Computed values

HISS run on V_O–2H complex near the Al₂O₃/Ge(001) interface, a-Al₂O₃ region, 0.4 Å from interface 1 (top face of Ge(001) facing Al₂O₃) (remark: one site in one model; the passivant doesn't stay bonded at the defect; not checked against measurements) finished: passivation reaction energy ΔEr (products minus reactants, H₂ molecules as the atom reservoir, EF at mid-gap of Ge) = -1.22 eV
r2SCAN run on H-decorated O vacancy near the interface of amorphous La₂O₃ on amorphous SiO₂, a-La₂O₃ side of interface 1, d = 6.1 Å (remark: one site in one model; a nearby site is lower; a lower state of another sort isn't counted; a lower structure may be missing; the passivant doesn't stay bonded at the defect; its depth differs with its charge; not checked against measurements) finished: defect passivation energy, H₂ molecule reference, mid-gap Fermi level of amorphous La₂O₃ (negative = energy released) = -1.02 eV
r2SCAN run on Si vacancy with added 3 H near the interface of HfO2/SiO2 on Si0.75Ge0.25(001) strained to Si, 3.1 Å into Si₀.₇₅Ge₀.₂₅ from interface 1 (top (001) face of Si₀.₇₅Ge₀.₂₅, in contact with SiO₂) (remark: one site in one model; the defect moves or rebonds away from this site; not checked against measurements) finished: passivation energy referenced to molecular H₂ (negative = exothermic, EF at mid-gap of Si₀.₇₅Ge₀.₂₅) = -2.08 eV
r2SCAN run on Ge on Ga's site with added H near the interface of SiO2 on the polar faces of GaN, 3.2 Å from the SiO₂/Ga-face GaN(0001) interface (interface 1), on the GaN side (remark: one site in one model; not checked against measurements) finished: passivation energy referenced to molecular H₂ (negative = exothermic, EF at mid-gap of GaN) = 0.91 eV
r2SCAN run on complex of H with a Ge dangling bond (three Ge neighbors) in the vicinity of the Ge(110)/GeO₂ interface, 0.9 Å deep in Ge, measured from interface 1 (remark: one site in one model; a lower structure may be missing; not checked against measurements) finished: passivation reaction energy ΔEr (products minus reactants, H₂ molecules as the atom reservoir, EF at mid-gap of Ge) = -0.56 eV
HSE06 run on (V_O + 2H) defect near the interface of orthorhombic Hf₀.₅Zr₀.₅O₂(100) on an amorphous SiO₂ layer, depth into orthorhombic Hf₀.₅Zr₀.₅O₂ from interface 1: 5.9 Å (remark: one site in one model; not checked against measurements) finished: passivation reaction energy with H₂ molecules as atom reservoir (exothermic if negative), Fermi level at midgap of orthorhombic Hf₀.₅Zr₀.₅O₂ = -0.34 eV
r2SCAN run on Ga dangling bond with three As back-bonds plus an added H atom near the interface between Al₂O₃ and In₀.₅Ga₀.₅As(110), 1.1 Å into In₀.₅Ga₀.₅As from interface 1 (top (110) face of In₀.₅Ga₀.₅As, in contact with Al₂O₃) (remark: one site in one model; a lower structure may be missing; not checked against measurements) finished: passivation energy referenced to molecular H₂ (negative = exothermic, EF at mid-gap of In₀.₅Ga₀.₅As) = -0.02 eV
r2SCAN run on an O vacancy with added H near the interface of amorphous Al2O3 on amorphous InGaZn4O7, 0.4 Å into the amorphous Al2O3 from interface 2 (remark: one site in one model; the defect moves or rebonds away from this site; a lower state of another sort isn't counted; an unsure charge correction; a lower structure may be missing; the passivant doesn't stay bonded at the defect; includes a wider rearrangement of the stack; not checked against measurements) finished: defect passivation energy, H₂ molecule reference, mid-gap Fermi level of amorphous InGaZn₄O₇ (negative = energy released) = -0.90 eV
HSE06 run on As vacancy carrying 2 added H near the interface of an Al₂O₃ layer on As-terminated GaAs(001), distance from interface 1 0.7 Å, within GaAs, upper (001) face ending in As and adjoining Al₂O₃ (remark: one site in one model; includes a wider rearrangement of the stack; the defect moves or rebonds away from this site; not checked against measurements) finished: passivation energy referenced to molecular H₂ (negative = exothermic, EF at mid-gap of GaAs) = -1.03 eV
HISS run on N on Si's site with added H near the interface of SiO2 on Si0.75Ge0.25(001) strained to Si, 3.8 Å into the Si0.75Ge0.25 from interface 1 (remark: one site in one model; the passivant doesn't stay bonded at the defect; not checked against measurements) finished: passivation energy referenced to molecular H₂ (negative = exothermic, EF at mid-gap of Si₀.₇₅Ge₀.₂₅) = -0.89 eV
HISS run on H-decorated O vacancy near the interface of amorphous HfO₂ on amorphous SiO₂, a-HfO₂ side of interface 1, d = 2.0 Å (remark: one site in one model; the defect moves or rebonds away from this site; a lower structure may be missing; not checked against measurements) finished: defect passivation energy, H₂ molecule reference, mid-gap Fermi level of amorphous HfO₂ (negative = energy released) = 0.16 eV
HSE06 run on Si vacancy with added 4 H near the interface of SiO2 on the polar faces of 4H-SiC, 0.7 Å deep in 4H-SiC, interface 1, Si-face (0001) 4H-SiC/SiO₂ (remark: one site in one model; the defect moves or rebonds away from this site; includes a wider rearrangement of the stack; not checked against measurements) finished: passivation reaction energy referenced to H₂ molecules, with the Fermi level at midgap of 4H-SiC (negative = exothermic) = -5.79 eV
HSE06 run on V_O + H near the interface of amorphous Al₂O₃ on beta-Ga₂O₃(2̄01), a-Al₂O₃ side of interface 2, d = 0.7 Å (remark: one site in one model; a lower structure may be missing; the passivant doesn't stay bonded at the defect; its depth differs with its charge; not checked against measurements) finished: passivation reaction energy (negative if exothermic) exchanging atoms with H2 molecules (Fermi level at mid-gap of β-Ga2O3) = -2.06 eV
r2SCAN run on substitutional N on the Si site with added H near the Si₄O₅N₂/Si(001) interface, 7.3 Å deep in Si, measured from interface 1 (remark: one site in one model; the passivant doesn't stay bonded at the defect; not checked against measurements) finished: passivation reaction energy ΔEr (products minus reactants, H₂ molecules as the atom reservoir, EF at mid-gap of Si) = -0.56 eV
HISS run on oxygen-vacancy–hydrogen complex near the interface of HfO₂-capped GaN(0001), 0.8 Å into amorphous HfO₂ from interface 1 (Ga face, (0001), of GaN) (remark: one site in one model; includes a wider rearrangement of the stack; a lower structure may be missing; not checked against measurements) finished: passivation energy referenced to molecular H₂ (negative = exothermic, EF at mid-gap of GaN) = -1.01 eV
r2SCAN run on Mg on Ga's site with added H near the interface of Si3N4 on the polar faces of Al0.25Ga0.75N, 3.1 Å into the Al0.25Ga0.75N from interface 1, the metal face, (0001), of Al0.25Ga0.75N against Si3N4 (remark: one site in one model; its depth differs with its charge; not checked against measurements) finished: passivation energy referenced to molecular H₂ (negative = exothermic, EF at mid-gap of Al₀.₂₅Ga₀.₇₅N) = -1.17 eV
HISS run on an O vacancy with added 2 H near the interface of amorphous Al2O3 on monolayer WSe2, 1.7 Å into the amorphous Al2O3 from interface 1 (remark: one site in one model; includes a wider rearrangement of the stack; not checked against measurements) finished: passivation reaction energy (negative if exothermic) exchanging atoms with H₂ molecules at a Fermi level at mid-gap of monolayer WSe₂ = -0.38 eV
HSE06 run on H-decorated O vacancy near the interface of amorphous Al₂O₃ on amorphous SiO₂, a-SiO₂ side of interface 1, d = 0.5 Å (remark: one site in one model; an unsure charge correction; not checked against measurements) finished: defect passivation energy, H₂ molecule reference, mid-gap Fermi level of amorphous Al₂O₃ (negative = energy released) = -1.11 eV
HISS run on an O vacancy with added H near the interface of amorphous Al2O3 on bixbyite In2O3(001), 0.0 Å into the amorphous Al2O3 from interface 2 (remark: one site in one model; includes a wider rearrangement of the stack; a lower structure may be missing; the passivant doesn't stay bonded at the defect; not checked against measurements) finished: defect passivation energy for atom exchange with H₂ molecules at a mid-gap Fermi level in bixbyite-type In₂O₃ (negative when exothermic) = -1.91 eV
r2SCAN run on Sn on Ga's site with added H near the interface of amorphous SiO2 on β-Ga2O3(-201), depth 2.6 Å in β-Ga₂O₃ (from interface 1) (remark: one site in one model; not checked against measurements) finished: passivation reaction energy (negative if exothermic) exchanging atoms with H2 molecules (Fermi level at mid-gap of β-Ga2O3) = -0.40 eV
HISS run on interfacial N dangling bond backed by two Si and one Ga, with H added, in Si₃N₄ on the polar faces of GaN, 1.4 Å into amorphous Si₃N₄ from interface 1 (Ga face, (0001), of GaN) (remark: one site in one model; a lower structure may be missing; not checked against measurements) finished: passivation energy referenced to molecular H₂ (negative = exothermic, EF at mid-gap of GaN) = -1.55 eV
HSE06 run on O vacancy with added H near the interface of Hf₀.₅Zr₀.₅O₂/SiO₂ on Si(001), 0.1 Å into the amorphous SiO2 from interface 2, the first interface of SiO2 with Hf0.5Zr0.5O2 (remark: one site in one model; not checked against measurements) finished: passivation reaction energy ΔEr (products minus reactants, H₂ molecules as the atom reservoir, EF at mid-gap of Si) = -0.91 eV
HISS run on B on Si's site with added H near the interface of SiO2 on Si(001) (model 3), 7.7 Å into the Si from interface 1 (remark: one site in one model; not checked against measurements) finished: passivation reaction energy ΔEr (products minus reactants, H₂ molecules as the atom reservoir, EF at mid-gap of Si) = 0.38 eV
r2SCAN+rVV10 run on an S vacancy with added H near the interface of amorphous HfO2 on monolayer WS2, 1.5 Å into the monolayer WS2 from interface 1 (remark: one site in one model; the passivant doesn't stay bonded at the defect; its depth differs with its charge; not checked against measurements) finished: passivation reaction energy (negative if exothermic) exchanging atoms with H₂ molecules at a Fermi level at mid-gap of monolayer WS₂ = -0.96 eV